r2SCAN+SOC run on AsGaInSb (space group P4mm, #99), biaxially strained by +0.75% in the (001) plane finished: density of states within about 0.2 eV of the Fermi level = 0.344 states/eV per atom, mean Fermi velocity = 8.302 10⁵ m/s, energy relative to the unstrained cell = 0.874 meV/atom, mean in-plane stress, positive in tension = 0.760 GPa
HSE06 run on NbNiSi₂ (niobium nickel silicide) (space group P4/nmm, #129) finished: density of states within about 0.2 eV of the Fermi level = 0.259 states/eV per atom, spin polarisation near the Fermi level = -16.73 %, shear modulus (Hill average) = 131.4 GPa, Young's modulus (Hill average) = 320.3 GPa, elastic constant C11 = 333.1 GPa, elastic constant C12 = 134.3 GPa
PBEsol+SOC run on Zr-V-W compound ZrV₄W (space group F4̄3m, #216) finished: density of states within about 0.2 eV of the Fermi level = 1.446 states/eV per atom
HSE06 run on Mg-Ru-Al compound MgRu₂Al₃ (space group P4/mmm, #123) finished: density of states within about 0.2 eV of the Fermi level = 0.190 states/eV per atom
r²SCAN run on WV3C4 (space group P-6m2) finished: density of states within about 0.2 eV of the Fermi level = 0.786 states/eV per atom
r2SCAN+SOC run on Mo₂Ge (molybdenum germanide) (space group P4/nmm, #129) finished: density of states within about 0.2 eV of the Fermi level = 0.741 states/eV per atom
MS-PBEl run on tricopper antimonide (space group I4/mmm, #139) finished: density of states within about 0.2 eV of the Fermi level = 0.356 states/eV per atom, mean Fermi velocity = 8.913 10⁵ m/s
HSE06 run on W-V compound W₃V (space group Cmcm, #63) finished: density of states within about 0.2 eV of the Fermi level = 0.318 states/eV per atom
LDA (VWN)+SOC run on TaPt2 (space group Cmcm) finished: density of states within about 0.2 eV of the Fermi level = 0.416 states/eV per atom
LAK run on Ta-Ru-Ni-Cu compound TaRuNiCu (space group Pmmm, #47), biaxially strained by -2.4% in the (001) plane finished: density of states within about 0.2 eV of the Fermi level = 0.173 states/eV per atom, mean Fermi velocity = 4.393 10⁵ m/s
r²SCAN run on Hf-Cu compound HfCu (space group P4/nmm, #129) finished: density of states within about 0.2 eV of the Fermi level = 0.511 states/eV per atom, mean Fermi velocity = 4.846 10⁵ m/s
HSE06 run on Sc-Pd-Cu compound Sc₂PdCu (space group P4/mmm, #123) finished: density of states within about 0.2 eV of the Fermi level = 0.578 states/eV per atom, mean Fermi velocity = 5.912 10⁵ m/s, shear modulus (Hill average) = 41.70 GPa, Young's modulus (Hill average) = 110.1 GPa, elastic constant C11 = 153.2 GPa, elastic constant C12 = 74.69 GPa
SG4 run on NbMoB₂ (niobium molybdenum boride) (space group Pmc2₁, #26) finished: density of states within about 0.2 eV of the Fermi level = 0.414 states/eV per atom
mBEEF run on KZn₂Cd₂As₃ (potassium zinc cadmium arsenide) (space group R3̄m, #166) finished: density of states within about 0.2 eV of the Fermi level = 0.064 states/eV per atom
LDA run on Ag-Sn compound Ag₅Sn (space group C2, #5), biaxially strained by -1% in the (100) plane finished: density of states within about 0.2 eV of the Fermi level = 0.280 states/eV per atom, energy relative to the unstrained cell = 1.505 meV/atom, mean in-plane stress, positive in tension = -1.468 GPa
r2SCAN+SOC run on GeLa₂Ru₂Si (space group P4mm, #99), P = 6 GPa finished: density of states within about 0.2 eV of the Fermi level = 0.730 states/eV per atom